Calculated properties

According to harmonic transition-state theory on r2SCAN+rVV10//rev-vdW-DF2, the elementary step cyclo[CCH(O)CH2CH2CHCHCH2CH2]* + O* -> cyclo[CCH(O)CH2CH2CCHCH2CH2]* + OH* on the Ir(111) surface (remark: the same calculation in rev-vdW-DF2 missed its lab check on barriers) has a log10 of the forward rate constant in site⁻¹ s⁻¹ at 200 °C and unit coverages of -1.9, a log10 of the forward rate constant in site⁻¹ s⁻¹ at 300 °C and unit coverages of 0.8, a log10 of the forward rate constant in site⁻¹ s⁻¹ at 400 °C and unit coverages of 2.7 and a log10 k_b (s⁻¹ per site, unit coverages) at 300 °C of -1.7.

According to harmonic transition-state theory on optB88-vdW//rev-vdW-DF2, the reaction CH2CH* + O* → C2H2* + OH* on Mo(321) (remark: the same calculation in rev-vdW-DF2 missed its lab check on barriers) has a log10 of the forward rate constant in site⁻¹ s⁻¹ at 200 °C and unit coverages of 0.9, a log10 of the forward rate constant in site⁻¹ s⁻¹ at 300 °C and unit coverages of 3.1, a log10 of the forward rate constant in site⁻¹ s⁻¹ at 400 °C and unit coverages of 4.6 and a log10 k_b (s⁻¹ per site, unit coverages) at 300 °C of 1.2.

According to harmonic transition-state theory on r2SCAN+rVV10//rev-vdW-DF2, the reaction AlH(hfac)* → AlH* + hfac* on Ru(0001) (hfac: hexafluoroacetylacetonate) (remark: the same calculation in rev-vdW-DF2 missed its lab check on barriers) has a log10 k_fwd (s⁻¹) at 200 °C of -2.0, a log10 k_fwd (s⁻¹) at 300 °C of 0.7, a log10 k_fwd (s⁻¹) at 400 °C of 2.6 and a log10 k_b (s⁻¹ per site, unit coverages) at 300 °C of 10.0.

According to harmonic transition-state theory on rev-vdW-DF2, the reaction CH3C* → CH2C* + H* on Si-terminated C54-TiSi2(111) (remark: this method missed its lab check on barriers) has a log10 k_fwd (s⁻¹) at 200 °C of 6.4, a log10 k_fwd (s⁻¹) at 300 °C of 7.4, a log10 k_fwd (s⁻¹) at 400 °C of 8.1 and a log10 k_b (s⁻¹ per site, unit coverages) at 300 °C of 9.1.

According to harmonic transition-state theory on RPBE//rev-vdW-DF2, the reaction SiH* → H* + Si* on Ni/Si-terminated NiSi(111) has a log10 k_fwd (s⁻¹) at 200 °C of 7.1, a log10 k_fwd (s⁻¹) at 300 °C of 8.2, a log10 k_fwd (s⁻¹) at 400 °C of 8.9 and a log10 k_b (s⁻¹ per site, unit coverages) at 300 °C of 5.8.

At the harmonic transition-state theory on r2SCAN+rVV10//rev-vdW-DF2 level, the reaction Rh(cod)(Cp)* → Rh(cyclo[CCH2CH2CHCHCH2CH2CH])(Cp)* + H* on Rh(211) (cod: 1,5-cyclooctadiene) (remark: the same calculation in rev-vdW-DF2 missed its lab check on barriers; the slab's lower magnetic state isn't used) shows a log10 k_fwd (s⁻¹) at 200 °C of 10.5, a log10 k_fwd (s⁻¹) at 300 °C of 11.0, a log10 k_fwd (s⁻¹) at 400 °C of 11.3, a log10 k_b (s⁻¹ per site, unit coverages) at 300 °C of -5.2 and a log10 of the reactive uptake coefficient per gas-surface collision at T = 300 °C of 0.0.